First-principles data

an unsupported 6-cation-layer (100) slab cleaved from ferroelectric o-Hf0.5Zr0.5O2 (Pca21) (polar axis c, Hf and Zr in alternate planes, 1×2 cell, bare, doped with 2 Sc for Hf and 1 O vacancy per 51 Å² cell, dopants in the outermost cation layer at the face with the lower vacuum level before doping) was studied in LDA on r²SCAN+rVV10 geometries (remark: the same calculation in r2SCAN+rVV10 missed its lab check; the doped film is only metastable with the dopants in the middle; includes a rearrangement of a face with the dopants in the middle), where its ΔE_seg from the slab center, negative if favorable equals -0.707 eV per Sc.